DFT results

pristine Mo(110), band of the scissor of CH2 bonded to two Mo and N (one mode per cell) at the reacting site after the step NMe2* → MeN=CH2* + H* (earlier: NMe2 is adsorbed alone), cell area 1.1 nm² | PBEsol (remark: not checked against measurements; the product may have lower forms) | infrared intensity per cell for polarization perpendicular to the surface 0.7 km/mol
HfO₂(001) (monoclinic, hydroxylated, bridging OH at 7.6 nm⁻²), C atom (bonded to 2 H, O and C) of intact adsorbed EtOH, adsorbed at a surface density of 0.95 × 10¹⁴ per cm² | PBEsol ΔSCF on r²SCAN+rVV10 geometries (remark: not checked against measurements) | C 1s core-level shift (CLS) vs. gas-phase EtOH C bonded to 2 H, O and C -0.32 eV
bare MgO(100), F atom (in C4F5; bonded to C; F-C 1.31 Å; one of 2 alike) of reacted hexafluorobutadiene (split into C4F5 (on Mg and O) and F (on Mg)), coverage 0.71 per nm² | r²SCAN ΔSCF on r²SCAN+rVV10 geometries (remark: its lab check passed, but had no case like this; other products may be lower) | F 1s core ionization energy (relative to the vacuum level of the surface with no adsorbate, calibrated using one experimental peak) 693.19 eV
baddeleyite (ZrO₂), Co dopant on a Zr site, charge +1, spin 2, about C1 symmetry, nucleus: Co with 6 O at 1.73 to 2.19 Å, part of the defect and with the most spin | r²SCAN on HSE06 geometries (remark: transition-metal guests' couplings missed their lab check; a lower, rearranged state exists; the ground state is unsure; the orbital term is left out, and may be large; in a test radical the isotropic part was over 25% off the all-electron value) | isotropic HFC a_iso for cobalt-59 -62.3 MHz | ⁵⁹Co anisotropic HFCC T (A∥ = a_iso + 2T) 21.2 MHz